[PET-MAD-S 1.6 (machine-learned potential)] orthorhombic zinc silicon nitride (ZnSiN₂) (Ima2): volume = 11.7 Å³ per atom
[AM05] SnHfS4 (P-3m1), on the lattice of SnPtS4 (remark: doubtful: the gap is so narrow that the bands may be inverted): mean electron mass = 0.42 electron masses
[rev-vdW-DF2] InB7N8 (Cmm2), at 2 GPa (remark: doubtful): hole mass (harmonic mean over directions) = 0.706 m_e
[Stillinger-Weber (force field)] cubic cadmium(II) selenide (F-43m), with the lattice vectors of HgSe: longitudinal speed of sound in a polycrystal = 4.033 km/s, transverse speed of sound in a polycrystal = 2.331 km/s, elastic Debye temperature = 253.2 K [measured: unstrained CdSe (P63mc): longitudinal speed of sound 3.63 km/s, transverse speed of sound 1.54 km/s (300 K), Debye temperature 181 K]